DFT results

compound & space group & method & result \\
\hline
La2Ir2Al3 & C2/m & r2SCAN & La 5d PDOS per atom integrated over occupied states 2.2; centroid of the occupied La 5d PDOS (E$_F$ = 0) -2.43 eV; La 4f PDOS per atom integrated over occupied states 0.2; centroid of the occupied La 4f PDOS (E$_F$ = 0) -1.82 eV; Ir 5d PDOS per atom integrated over occupied states 8.1; centroid of the occupied Ir 5d PDOS (E$_F$ = 0) -2.93 eV \\
monoclinic SnPt$_8$Rh$_2$ & C2/m & r2SCAN & (ρλ)_max (worst transport axis) 14.3 ×10⁻¹⁶ Ω m²; current spin polarization 18 % \\